- Ti3SnO8 (space group P-4m2): a calculation of effective masses (r2SCAN on HSE06's structure, without spin-orbit coupling) (remark: or more) electron effective mass in the heaviest direction 50 m_e
- Sr2Y3N3H4 (space group I4/mmm, #139): DFT-r2SCAN (remark: or more) electron effective mass in the heaviest direction 50 m_e, mh* along the heaviest direction 50 m_e